DFT results

Q: What does r2SCAN meta-GGA give for yttrium bismuth telluride (Y₃BiTe₂) (C2/m, monoclinic)?
A: The bulk elastic modulus is 63 GPa.

Q: What does BEEF-vdW give for a (001)-oriented surface of zirconium copper germanide (ZrCuGe) (P4/nmm, tetragonal) (13.3 Å film)?
A: The work function Φ is 3.49 eV.

Task: estimate the r²SCAN+D3(BJ) result for ordered W₀.₇₅Mo₀.₂₅S₁.₂₅Te₀.₇₅ (Cm, monoclinic).
Answer: unit cell dimension a 27.41 Å, b 3.301 Å and unit-cell parameter c 5.663 Å

Task: estimate the r2SCAN meta-GGA result for Cs_K (site 2 of 2) in Cu₂GeK₂S₄ (P2/c, monoclinic) (1 in 8).
Answer: energy of substitution 0.15 eV